DFT results

With MACE-MPA-0 (machine-learned potential), we obtain for rhombohedral AlIn<sub>3</sub>P<sub>3</sub>Sb in R3m, #160 a VRH shear modulus G of 23.90 GPa, a polycrystalline Young's modulus (Hill) of 63.41 GPa, a C<sub>11</sub> of 97.33 GPa, a C<sub>12</sub> of 42.93 GPa, a C<sub>13</sub> of 40.33 GPa and a C<sub>33</sub> of 106.6 GPa.
Calculations on Mn5Fe3N2 in I4/mmm with DFT (PBEsol) (remark: doubtful) yield a ΔE<sub>f</sub> of -0.19 eV per atom.
With MACE-MPA-0 (machine-learned potential), we obtain for rhombohedral PbGa<sub>2</sub>BaO<sub>6</sub> in R-3, #148 a compression modulus of 90 GPa.
Calculations on ZrGa2Si in P4/mmm with DFT (PBEsol) (remark: without LO-TO splitting) yield an ω<sub>max</sub>(Γ) of 305 cm-1.
With hybrid DFT (HSE06), we obtain for monoclinic Au<sub>5</sub>Ta in C2/m, #12 a density of electronic states g(E) within roughly 0.2 eV on either side of the Fermi level of 0.261 states/eV per atom.
Calculations on tetragonal AlPdMg<sub>5</sub> in P4/mmm, #123 with PET-MAD-S 1.6 (machine-learned potential) yield a ΔE<sub>f</sub> of -0.21 eV per atom.
Calculations on trigonal Zn<sub>2</sub>Ag in P-3m1, #164 with AM05 yield a ΔE<sub>f</sub> of -0.01 eV per atom.
Calculations on LaYCo in Immm with DFT (PBEsol) yield a V/N of 24.6 Å³ per atom.